Computed values

formula & symmetry & method & result \\
\hline
cesium potassium silver fluoride CsK4Ag3F12 & No. 204 & r²SCAN & energy of formation -2.2 eV per atom \\
intermetallic MnRh2Al3 & No. 123 & r²SCAN & reflectance (450 nm) 47 %; reflectance (550 nm) 49 %; reflectance (633 nm) 51 %; reflectance (650 nm) 51 % \\
intermetallic Rh5IrZn6 & No. 65 & r²SCAN & electrons per atom (filled shells, Rh 4d) 8.7; band centre from the Fermi level (filled shells, Rh 4d) -1.92 eV; electrons per atom (filled shells, Ir 5d) 8.5; band centre from the Fermi level (filled shells, Ir 5d) -2.18 eV; electrons per atom (filled shells, Zn 3d) 10; band centre from the Fermi level (filled shells, Zn 3d) -6.70 eV \\
intermetallic Zr3Rh2Sn3 & No. 189 & r²SCAN & theoretical band gap with spin-orbit coupling 0.00 eV \\